Simulation summary

1. Tl2PdF3Br (Amm2), +6.75% shear strain between [001] and [100]: HSE06 calculated E_gap 2.9 eV
2. CaPb2S3 (P-3m1): WC average electron effective mass 0.23 m₀
3. Ruddlesden-Popper strontium orthotitanate: SOGGA11 calculated minimum direct energy gap 2.147 eV
4. monoclinic barium bismuthate (C2/m), [001] axis strained uniaxially by +3%: LDA (remark: doubtful: the gap is so narrow that the bands may be crossed or inverted) calculated minimum direct energy gap 0.892 eV
5. HfW4Si3C8 (P3m1), +1.5% biaxial strain in the (0001) plane: r²SCAN calculated E_gap 0.0 eV
6. cubic PbSiO3 (lead metasilicate) (Pm-3m): GAM hole effective mass (harmonic mean over directions) 0.559 m₀
7. orthorhombic Ba2TiSnO6 (Pmm2): HSE06 calculated minimum direct energy gap 4.193 eV
8. orthorhombic Mg6SiGe3 (Immm): SevenNet-l3i5 (machine-learned potential) average volume per atom 20 Å^3/atom
9. tetragonal Ag5Au2 (I4/mmm): r²SCAN average volume per atom 17 Å^3/atom
10. tetragonal ZrSi5C6 (P-4m2): r²SCAN average volume per atom 11 Å^3/atom
11. AgSnZnMnSe4 (C2), spins parallel: PBEsol calculated E_gap 0.0 eV
12. 2H-CuGaO2 (P63/mmc), +2% uniaxial strain along [0001], other dimensions held: mBJ (remark: doubtful) hole effective mass (harmonic mean over directions) 8.297 m₀
13. orthorhombic ZrTi5AlAs2 (Amm2), at the lattice parameters of Hf5ZrAlAs2: r2SCAN+SOC density of states within about 0.2 eV of the Fermi energy 0.477 states/eV per atom
14. Hf2Ge (I4/mcm), -0.8% biaxial strain in the (110) plane: r²SCAN strain along the (110) plane normal 0.509 %
15. tetragonal HfTaGe (P4/nmm), pressure: 5 GPa: LDA density of states within about 0.2 eV of the Fermi energy 0.349 states/eV per atom
16. triclinic C34H20F4O2 (P-1), pressure: 4.5 GPa: PBEsol+D3(BJ) (remark: doubtful) hole effective mass (harmonic mean over directions) 1.593 m₀